Computed values

Task: estimate the harmonic transition-state theory on rev-vdW-DF2 result for dissociation of adsorbed AlH(CH3)2Cl into Al(CH3)2Cl* and H* on Al-terminated NiAl(100) (remark: this method missed its lab check on barriers).
Answer: base-10 logarithm of the per-site reverse rate constant in s⁻¹ at 300 °C and unit coverages 5.8

Task: estimate the harmonic transition-state theory on optB88-vdW//rev-vdW-DF2 result for the surface step CoCl2* + H* → CoCl* + HCl* on the Co/Si-terminated CoSi(100) surface at a preadsorbed H coverage of 15.4 nm⁻² (1.17 nm² cell) (remark: the same calculation in rev-vdW-DF2 missed its lab check on clean surfaces' barriers; the program warned about an electronic state; no saddle, and the path may rise further).
Answer: base-10 logarithm of the per-site reverse rate constant in s⁻¹ at 300 °C and unit coverages 4.0